First-principles data

According to ωB97X-D3(BJ), the transition state of the gas-phase protolysis Nb(CH3)3Cl2 + CH3OH → Nb(CH3O)(CH3)2Cl2 + CH4 (singlet path) has a r(Nb–C) for the bond being broken of 2.39 Å, a bond order (Mayer) of the Nb–C bond undergoing cleavage of 0.73, a r(H–O) for the bond being broken of 1.16 Å, a bond order (Mayer) of the H–O bond undergoing cleavage of 0.48, a length of the forming Nb–O bond of 2.10 Å and a BO_Mayer(Nb–O) of the forming bond of 0.51.